First-principles data

## Ta at the fcc Rh Σ7 (321)[-111] symmetric tilt GB, replacing the most tightly squeezed rhodium atom, one solute atom for every 0.81 nm²
DFT (r2SCAN) results
remark: this method missed its lab check
energy change on moving the solute from a substitutional site in bulk Rh to the segregation site: 0.05 eV